Simulation summary

r²SCAN+rVV10 run on ThTe3 (P21/m) finished: lattice thermal conductivity along a at 300 K by the Boltzmann equation in r2SCAN = 2.20 W/(m K), lattice thermal conductivity along b at 300 K by the Boltzmann equation in r2SCAN = 2.83 W/(m K), lattice thermal conductivity along c at 300 K by the Boltzmann equation in r2SCAN = 0.55 W/(m K), free path beyond which half of the heat is carried at 300 K by the Boltzmann equation in r2SCAN = 27.6 nm, mean lattice thermal conductivity with one isotope of each element at 300 K by the Boltzmann equation in r2SCAN = 1.87 W/(m K), share of the heat-carrying phonons' scattering that is by four-phonon collisions at 300 K by the Boltzmann equation in r2SCAN = 18.3 %